Crystal; Space group; Theory; Energy of formation [eV per atom]
Cs2NiAs4; Cccm; DFT (r2SCAN); -0.31
RbCoBr3; P6_3/mmc; r²SCAN+rVV10; -1.18
Na2GeWO6; P2_1/c; DFT (r2SCAN); -2.13
CaCo4As3; P4/mmm; DFT (r2SCAN); -0.34
Li2PdGe; F-43m; DFT (PBE); -0.55
Tl2PbZrS4; C2/c; r²SCAN+rVV10; -1.06
Hf5Os4Ir; P4/mmm; DFT (PBE); -0.70
LuMgRh4Bi2; R-3m; DFT (r2SCAN); -0.41